crystal & space group & system & functional & result \\
\hline
cubic BaSrHgSn & F-43m & V_Hg⁰, 32-atom simulation cell, with respect to the elemental phases & PBEsol & ΔEf 0.81 eV \\
cubic Ra₂CaWO₆ & Fm-3m & (110) slab, 6.0-Å-thick slab & PET-MAD-S 1.6 (machine-learned potential) & surface energy per unit area 1.02 J m⁻² \\